Simulation summary

Within r²SCAN, an O atom (of a hydroxyl; neighbours Ga at 1.88 Å (which has 4 O), In at 2.18 Å (6 O); H at 0.997 Å; 1.0 Å from the defect) at interstitial H (charge +1; as a hydroxyl; nearest metals Ga at 2.3 Å, In at 2.5 Å, In at 2.8 Å, In at 3.1 Å and Zn at 3.2 Å) in a-InGaZnO4 (cooling rate 3 K/ps) (remark: such values missed their lab check; a learned potential made the glass; the sign means little, as η is near 1) is found to have a ¹⁷O quadrupole coupling constant (C_Q) of -4.82 MHz and an EFG asymmetry parameter η of 0.93.
A C atom (in C2H7OSi; bonded to 3 H and Si; one of 2 alike) of the adsorbed product of the step O-SiMe2(NMe2)* + H2O → O-SiMe2(OH)* + HNMe2 (earlier: SiMe2(NMe2)2 binds at O-H and loses NMe2 as HNMe2) on surface-hydroxylated m-HfO2(-111) (2.3 OH_t and 2.3 OH_br per nm²) (areal coverage of 0.76 per square nanometer) was studied in HSE06 ΔSCF on r2SCAN+rVV10 geometries (remark: its lab check passed, but had no case like this; the product may have lower forms), where its C 1s BE (vs. E_vac of the adsorbate-free surface, one-point calibration to experiment) equals 289.35 eV.
Within transition-state theory on optB88-vdW//r2SCAN+rVV10, the reaction C11H19O2* + H2 → Hthd + H* at a full inhibitor layer of 2,2,6,6-tetramethyl-3,5-heptanedione (enol) (bound by Hthd + OH* → C11H19O2* + H2O; 1.4 per nm²) on OH-terminated amorphous SiO2 (4.1 OH nm⁻²) (1.45 nm² supercell, gas pressure 10 Pa) (remark: r2SCAN+rVV10 missed its lab check on layers' densities and losses; one patch of a glass that a learned potential made; the loss may only thin the layer; the reference surface relaxed to a lower form; the slab has a lower form) is found to have a log10 of the net rate per site in s⁻¹ at 150 °C, ignoring competing reactions of -20.7, a log10 of the net rate per site in s⁻¹ at 250 °C, ignoring competing reactions of -16.3, a log10 of the net rate per site in s⁻¹ at 350 °C, ignoring competing reactions of -13.3 and a log10 of the net rate per site in s⁻¹ at 450 °C, ignoring competing reactions of -11.2.
Within RPBE on rescaled r2SCAN geometries, a self-supporting film (orientation (0001), thickness 2.99 nm) of Ru (P63/mmc) ([11-20] transport, 14 ML slab, 300 K) (remark: not checked against measurements) is found to have a ballistic conductance per unit width of 57.6 G₀/nm, a ballistic conductance normalised to cross-sectional area of 1.48 ×10¹⁵ S/m², a (G_bal/A)/(G_bal/A)_bulk of 1.03 and a σ/σ_bulk in the constant relaxation time approximation with τ = τ_bulk of 0.920.